DFT results

r²SCAN run on Ga6As2PSb3 (P31m) (remark: doubtful: it includes the strain energy of another functional's geometry) finished: Ga₂AsSb–Ga₂PSb mixing energy (P3m1 endmembers as reference) = -1.392 meV/atom